Calculated properties

Q: What does r2SCAN give for Cu₈Ge in I4/mmm, no. 139?
A: The lattice parameter a is 7.615 Å, the cell length c is 3.684 Å, the density ρ is 9.033 g/cc, the average nearest-neighbor distance ⟨dNN⟩ is 2.520 Å, the shortest Ge nearest-neighbour distance is 2.556 Å and the first-shell Ge bond distance (max.) is 2.583 Å.